Simulation summary

harmonic transition-state theory on r2SCAN+rVV10//rev-vdW-DF2 run on CH3CH(CH2)CH3 ligand transfer from adsorbed Ti(CH3CH(CH2)CH3)(CH3)Cl2 to the Al-terminated γ-TiAl(110) surface to leave adsorbed Ti(CH3)Cl2 (remark: the same calculation in rev-vdW-DF2 missed its lab check on barriers; the energy of spin polarization is rev-vdW-DF2's; the saddle has no imaginary mode on a rigid slab; the slab's lower magnetic state isn't used) finished: base-10 logarithm of the per-site reverse rate constant in s⁻¹ at 300 °C and unit coverages = 9.8